Calculated properties

crystal; symmetry; method; interband ε2 (0.5 eV); interband ε2 (0.75 eV); interband ε2 (1 eV); interband ε2 (1.25 eV); interband ε2 (1.5 eV); interband ε2 (2 eV)
FeAl₃Si₂; I4cm; r²SCAN; 32; 15; 18; 18; 25; 33
Sc6InBi; P4/mmm; r²SCAN; 59; 39; 25; 17; 15; 14